perovskite compound KNbO3, (001) film at +1% biaxial strain, space group Amm2 | r2SCAN+rVV10 (remark: not checked against measurements) | effective coordination number of Nb: 5.3 | largest displacement of Nb from its ideal site: 0.20 Å | largest displacement of O from its ideal site: 0.02 Å
gas-phase ligand exchange MoH2Cp2 + SiH2Cl2 → MoHCp2Cl + SiH3Cl | transition-state theory with Eckart tunneling on r2SCAN-D4//ωB97X-D3(BJ) (remark: not checked against measurements) | log10 of the rate constant in cm³ molecule⁻¹ s⁻¹ (100 °C, high-pressure limit): -32.4 | log10 of the rate constant in cm³ molecule⁻¹ s⁻¹ (200 °C, high-pressure limit): -28.6 | log10 of the rate constant in cm³ molecule⁻¹ s⁻¹ (300 °C, high-pressure limit): -26.1 | log10 of the rate constant in cm³ molecule⁻¹ s⁻¹ (400 °C, high-pressure limit): -24.4